Calculated properties

Ag (111)/N-terminated Ti₃AlN (001) (antiperovskite type) stack / r2SCAN+rVV10 / work of separation 1.88 J m⁻² / W_ad (capped at 2γ_metal) 1.88 J m⁻² / equilibrium contact angle 58.6 deg / equilibrium interface separation d_eq 2.42 Å
film of PrMg₂ (111) (Fd3̄m) on LaZn (111) (Pm3̄m) / r2SCAN+rVV10 / work of separation 1.89 J m⁻² / shortest distance across the interface 2.76 Å / ΔΦ (PrMg₂ relative to LaZn) -0.191 eV
P-4m2 InGaSb2(100) [zincblende (110)] on F-43m GaSb(110) / r2SCAN+rVV10 / work of separation 1.31 J m⁻² / shortest distance across the interface 2.63 Å / interfacial dipole shift 0.0240 eV
film of SnTe (110) (Fm3̄m) on YPtSb (110) (F4̄3m) / r2SCAN+rVV10 / work of separation 1.55 J m⁻² / shortest distance across the interface 2.79 Å / interfacial dipole shift 0.541 eV
film of CaGeN₂ (110) (I4̄2d) on Ge (111) (Fd3̄m), fit 2 / r2SCAN+rVV10 / work of separation 1.69 J m⁻² / shortest distance across the interface 1.92 Å / interfacial dipole shift -1.66 eV
film of Mg (0001) (P6₃/mmc) on Ti₃B₄ (001) (Immm), fit 2 / r2SCAN+rVV10 / work of separation 1.86 J m⁻² / shortest distance across the interface 2.84 Å / ΔΦ (Mg relative to Ti₃B₄) -0.0156 eV
film of Nd₂O₂Te (103) (I4/mmm) on Ge (110) (Fd3̄m), fit 2 / r2SCAN+rVV10 / work of separation 1.01 J m⁻² / shortest distance across the interface 1.89 Å / interfacial dipole shift -1.04 eV
film of SnWO₄ (010) (Pnna) on SnO₂ (101) (P4₂/mnm) / r2SCAN+rVV10 / work of separation 0.952 J m⁻² / shortest distance across the interface 2.21 Å / interfacial dipole shift -0.451 eV
film of Mg (101̄1) (P6₃/mmc) on CdCN₂ (011̄2) (R3̄m) / r2SCAN+rVV10 (remark: this method failed a lab check: work of separation) / work of separation 1.49 J m⁻²
film of KLaO₂ (0001) (R3̄m) on CaF₂ (111) (Fm3̄m) / r2SCAN+rVV10 / work of separation 0.238 J m⁻² / shortest distance across the interface 2.91 Å / interfacial dipole shift -0.195 eV
film of Ta (110) (Im3̄m) on SrGeO₃ (111̄) (C2/c) / r2SCAN+rVV10 (remark: this method failed a lab check: work of separation) / work of separation 2.05 J m⁻²
Pm-3m YbIn(110) on F-43m BP(110) / r2SCAN+rVV10 (remark: this method failed a lab check: work of separation) / work of separation 2.10 J m⁻²